DFT results

Formula	Symmetry	Case	Theory	out-of-plane strain normal to (001) [%]
silver cobalt tin sulfide Ag₂CoSnS₄	I4̄	biaxially strained by +0.5% in the (001) plane	r2SCAN	-0.731
zirconium nickel germanide ZrNiGe₄	P4/mmm	biaxially strained by -2% in the (001) plane	r2SCAN	1.798